Calculated properties

According to r²SCAN+rVV10//rev-vdW-DF2, the reaction MoO2(NH)Br* → MoO2Br* + NH* on Mo/N-terminated β-Mo2N(001) (remark: the same calculation in rev-vdW-DF2 missed its lab check; the program warned about an electronic state) has a transition-state energy relative to the adsorbed reactant of 1.26 eV.
At the hybrid DFT (HSE06) level, an O vacancy holding one H in amorphous Ga-Zn oxide (Ga:Zn = 2:1) (mean over 12 sites with 2 Ga + 1 Zn around the site) (remark: a learned potential made the glass; not checked against measurements; the RPA puts such levels lower in energy; some of its traps are shallow in r2SCAN, and may ionise in a larger cell) shows a (1+/1-) charge transition level below the CBM of -0.27 eV and a +1/-1 defect level depth below the conduction band edge (positive = below E_C), after any hop to a lower-energy site in each charge state of -0.31 eV.
According to ωB97M-V//ωB97X-D3(BJ), the gas-phase dissociation FeCpCl → FeCp + Cl (remark: not checked against measurements; a ground state's spin is unsure) has a 0 K bond dissociation energy of 4.91 eV.
According to ωB97M(2)//PBE0-D3(BJ), the gas-phase reaction SnCl3(OPh) → SnCl3 + OPh (remark: not checked against measurements) has a bond dissociation enthalpy at 298 K of 242.5 kJ/mol.
According to scalar-relativistic PBE0, an isolated pair of neutral O and Ca atoms (lowest electronic state found, spin-unrestricted) (remark: unlike r2SCAN's) has a twice the total spin projection (2S_z) at 0.4 Å of 2 and a twice the total spin projection (2S_z) at 0.45 Å of 2.
According to rev-vdW-DF2, the O in-diffusion saddle point at the (111)-oriented Ir surface (the most weakly bound atom of an adsorbed layer of 5.2 O atoms/nm² (3 per cell), with the others left on the surface, between its most stable site up to 2.15 Å deep and that 2.15 to 4.3 Å deep) has a vertical offset of O above the highest atoms of the clean substrate of -2.53 Å, a closest oxygen–iridium contact distance of 1.95 Å, a minimum separation between this O and the remaining O adatoms of 4.68 Å and a Bader charge on O of -0.80 e.
At the r²SCAN+rVV10 level, the reaction HF(g) → HF(surface, split or whole) on HF/a-HfO2 at 1.7 HF adsorbed per nm², with 6.7 OH per nm² before adsorption (1.20 nm² supercell) (remark: not checked against measurements; a rebuilt layer, which a real surface needn't reach; one patch of a glass that a learned potential made) shows a mean ΔE_rxn from zero up to this coverage of -1.68 eV and a mean energy change of the reaction on going from 0.8 nm⁻² to this coverage of -1.67 eV.
According to RPBE-D3//r²SCAN+rVV10, InMe3 adsorbed on Si(100)-(2×1), with one NH2 and one H on each dimer, and every NH2 on the same side of the row (coverage 0.85 per nm², intact) (remark: not checked against measurements) has an adsorption energy (negative if bound) of -0.78 eV.
According to DFT (r2SCAN), an O atom (bonded to 3 Ga; 2.60 Å from the defect) at interstitial H (charge -1; as a hydroxyl; nearest metals Ga at 2.4 Å, Ga at 2.5 Å, Zn at 2.5 Å, Ga at 2.8 Å and In at 2.8 Å) in InGaZnO4 quenched into the amorphous state at 3 K ps⁻¹ (remark: such values missed their lab check; a learned potential made the glass; the structure isn't a minimum in HSE06; metals trap two of the electrons, and in HSE06 such forms are almost never as stable as charge +1; includes a lasting rearrangement of the glass) has a ¹⁷O quadrupole coupling constant (C_Q) of 4.42 MHz and a quadrupole asymmetry parameter η of 0.44.
At the B3LYP-D4/C-PCM level, the fourth transition state in the aqueous cleavage of the Si-Si bond of SiH-Si across the dimer of a nine-atom cage cut from Si(100) and capped with H (a cluster model of silicon) by F⁻ (3 further explicit waters, etchant at 1 mol/L, associative path; at this point: H transfer) shows a Si–Si distance to the leaving group of 4.298 Å and an imaginary frequency magnitude of 994 cm^-1.
At the ωB97M-V//ωB97X-D3(BJ) level, the TeI + H channel of gas-phase TeHI dissociation (remark: not checked against measurements) shows a 0 K bond dissociation energy of 2.50 eV.
According to r²SCAN+rVV10, a Ru atom occupying an Al lattice site in AlSb [F-43m] (remark: this charge state isn't settled) has a Q_Bader(Ru), q = -1 of -0.31 e and a Q_Bader(Ru), q = -2 of -0.24 e.
According to DFT (PBEsol), wurtzite GaN with Zn on 12.5% of the cation sites and Hf on 12.5% of the cation sites (stress-free, one quasi-random Ga36Zn6Hf6N48 cell) (remark: the same calculation in r2SCAN+rVV10 missed its lab check) has an ε_∞ perpendicular to c of 6.35 and an ε_zz^∞ (z ∥ c) of 6.66.
At the harmonic transition-state theory on r²SCAN+rVV10//rev-vdW-DF2 level, the reaction C2H6* → C2H5* + H* on Si/Ti-terminated Ti5Si3(0001) (remark: the same calculation in rev-vdW-DF2 missed its lab check on barriers; run without spin, with rev-vdW-DF2's change with spin added; the program warned about an electronic state) shows a base-10 logarithm of the forward reaction rate constant in s⁻¹ at 200 °C of 9.6, a base-10 logarithm of the forward reaction rate constant in s⁻¹ at 300 °C of 10.0, a base-10 logarithm of the forward reaction rate constant in s⁻¹ at 400 °C of 10.2, a lg(k_rev/s⁻¹) at 300 °C, site-normalised, unit coverages of -7.1 and a base-10 logarithm of the reactive sticking coefficient at 300 °C of -1.6.
At the r²SCAN on HSE06 geometries level, a vacancy of C in C [Fd-3m] (charge +1, spin 1/2, about C2v symmetry, nucleus: C with 4 C at 1.48 to 1.55 Å, 1.48 Å from the atom with the most spin, mean of 2 alike) shows a spin-up minus spin-down electron count in the atom's Voronoi cell of 0.001 electrons.
According to transition-state theory on r²SCAN+rVV10, the reaction Mo(NtBu)2(NMe2)2 → Mo(NtBu)(NMe2)2* + NtBu* (Mo(NtBu)2(NMe2)2 = bis(tert-butylimido)bis(dimethylamido)molybdenum) at a full inhibitor layer of pyridine (bound by pyridine → C5H4N* + ½ H2; 4.7 per nm²), less one molecule per cell, on bare tungsten(110) (at a gas pressure of 10 Pa, in a 1.48 nm² simulation cell) (remark: not checked against measurements; from a constrained structure, not a true saddle; the final products' energy is unknown; the inhibitors move aside, over an unknown barrier; with estimated vibrations) has a log10 of the net rate per site in s⁻¹ at 150 °C, ignoring competing reactions of -53.2, a log10 of the net rate per site in s⁻¹ at 250 °C, ignoring competing reactions of -44.3 and a log10 of the net rate per site in s⁻¹ at 350 °C, ignoring competing reactions of -38.3.
According to scalar-relativistic MP2, an isolated neutral Ge–Pd atom pair (most stable electronic state found within the spin-unrestricted approach) (remark: unlike r2SCAN's) has a twice the total spin projection (2S_z) at 1.3 Å of 0.00.
At the ωB97M-V/SMD//B3LYP-D4 level, HF-induced Ti–N bond rupture in the oxidized titanium nitride surface model Ti(OH)3-NHTi(OH)3 under aqueous conditions (3 additional explicit water molecules, 1 M etchant, pathway in which the metal first binds the incoming group) (remark: this method missed its lab check; the metal has fewer neighbors than in many solids, so may react far more easily than its film; the metal may hold too few waters; ωB97M-V's barriers on metals are below measured ones; forms with a further bridge, which can be much lower, were left out) shows a Gibbs energy of activation at 25 °C taken as the largest increase from the reactants or any preceding minimum of 22.3 kJ/mol and a log10 of the Eyring rate constant per bond (s⁻¹) at 25 °C and 1 M etchant of 8.9.
At the rev-vdW-DF2 level, H* on I-precovered, Al/Ni-terminated NiAl(110) (3.2 I/nm²) (supercell area of 0.94 nm²) (remark: this method missed its lab check on clean surfaces) shows an E_form (ref. H2(g)) of -0.31 eV and a change in adsorbate binding energy from the clean surface (positive = weakened, negative = strengthened) of 0.00 eV.
According to CCSD(T) with measured sublimation enthalpies and rev-vdW-DF2's formation energy of the solid, the reaction 2 Rh(C2H4)2Cp(g) + 9 AlH3(N(CH3)3)(g) → Rh2Al9(s) + 2 CpH(g) + 9 N(CH3)3(g) + 4 C2H4(g) + 25/2 H2(g) has a reaction enthalpy ΔH at T = 298 K of -4.07 eV.
At the DFT (r2SCAN) level, Ge_Ru at the (10-11) CTB in Ru [P63/mmc] (remark: not checked against measurements) shows a segregation energy E_seg at the fault-plane site with the smaller atomic volume, negative if segregation is favourable of -0.652 eV.
At the harmonic transition-state theory on RPBE//rev-vdW-DF2 level, scission of SiClF3* into SiClF2* and F* on the (011) face of IrSi terminated by Si (axes b < a < c) (remark: the reactant is unbound in this method, so this means little) shows a base-10 logarithm of the forward reaction rate constant in s⁻¹ at 200 °C of 1.4, a base-10 logarithm of the forward reaction rate constant in s⁻¹ at 300 °C of 3.2 and a base-10 logarithm of the forward reaction rate constant in s⁻¹ at 400 °C of 4.5.
At the RPBE//rev-vdW-DF2 level, Pd15P2 [R-3] (remark: not checked against measurements; counts from a falsely ferromagnetic state of an element) shows a formation enthalpy (from solid Pd and black phosphorus) of -0.26 eV per atom.
At the hybrid DFT (HSE06) level, wurtzite-type Al0.67Sc0.33N doped with silicon on 4.17% of the cation sites and carbon on 4.17% of the anion sites (0 GPa, Al30Sc16Si2C2N46 quasirandom supercell, single configuration) shows a v_L along c at constant D of 8.92 km s⁻¹.
According to PBE0-D3(BJ)/SMD//B3LYP-D4 with no outer waters, the aqueous equilibrium [AsCl3] + Cl⁻ ⇌ [AsCl4]⁻ (remark: the same calculation in ωB97M-V/SMD missed its lab check; the method's mean absolute error on like measurements is 8.8 log units) has a log₁₀ K_bind (25 °C) of 3.1.
At the hybrid DFT (HSE06) level, a N atom occupying a C lattice site complexed with an As atom occupying a Si lattice site in 4H-SiC (4H polytype, charge +1, spin 1/2, on the hexagonal site of C and the quasi-cubic site of Si, about Cs symmetry, nucleus: N with 3 Si at 1.80 to 1.81 Å, part of the defect, 2.39 Å from the atom with the most spin) shows a local p-channel spin population (PAW-sphere projection) of 0.162 electrons.
According to ωB97M-V//ωB97X-D3(BJ), the gas-phase EI fragmentation pathway GaHI + e⁻ → GaH + I⁺ + 2e⁻ (remark: not checked against measurements) has a reaction threshold energy from thermochemistry at 0 K of 11.90 eV.
At the HSE06 on r²SCAN geometries (VASP) level, Sc_Al at the (111) intrinsic stacking fault in AlP [F-43m] (0 charge state, referenced to the corresponding site in the bulk) (remark: not checked against measurements) shows a site energy at 0.4 Å from the fault center toward the cation face (hexagonal stacking) of -0.079 eV and a site energy at 2.8 Å from the fault center toward the anion face (hexagonal stacking) of -0.031 eV.
At the r²SCAN+rVV10 level, the reaction La-O-H* + HfCl4 → La-O-HfCl3* + HCl (next cycle's ligand exchange; following O-H* + LaCp3 → O-La(C5H5)2* + CpH and then O-La(C5H5)2* + H2O → O-La(C5H5)(OH)* + CpH and then O-La(C5H5)(OH)* + H2O → O-La(OH)2* + CpH; the grafted La is bonded to two O and two OH of the surface) on α-cristobalite SiO2(101) with single silanols (one OH per surface Si) at 4.9 per nm² (1.63 nm² supercell) (remark: this method missed its lab check on barriers; a higher saddle may lie on the way; a lower path may exist; other bonds change too; the reference surface relaxed to a lower form) shows a ΔE‡ (from the adsorbed state) of 1.99 eV, a ΔE‡ measured from the infinitely separated reactants of -0.67 eV, a backward barrier from the adsorbed products of 0.01 eV and an overall barrier height, largest energy difference between any state and a later, higher one, counting desorption of 2.40 eV.
According to optB88-vdW//rev-vdW-DF2, SiH2OC(CH3)(CHC(CH3)(O))/CoSi2(111) (Si-terminated) (remark: the same calculation in rev-vdW-DF2 missed its lab check) has a formation energy relative to CH4(g), H2O(g), SiH4(g) and H2(g) of 3.23 eV.
According to DFT (r2SCAN), B trapped at a vacancy of Al in TiAl3 [I4/mmm] (the lowest of the inequivalent Al sites, B next to 4 Ti and 8 Al) (remark: rough, from a coarse k-mesh) has a trace of the relaxation volume tensor of -10.0 Å³.
According to ωB97M-V/SMD//B3LYP-D4, the aqueous cleavage of the Si-N bond of Si(NH2)2-NH in the ring Si(NH2)2NH(SiH2NH) (a cluster model of silicon nitride) by HF2⁻ (3 further explicit waters, etchant at 1 mol/L, associative path) (remark: this method missed its lab check; ωB97M-V's Si-N barriers are far below those from measured etch rates) has a Gibbs energy of activation at 25 °C taken as the largest increase from the reactants or any preceding minimum of 38.2 kJ/mol, a log10 of the Eyring rate constant per bond (s⁻¹) at 25 °C and 1 M etchant of 6.1 and a base-10 logarithm of the second-order rate constant per bond in L/(mol·s) from the Eyring equation at 25 °C and infinite dilution of 6.1.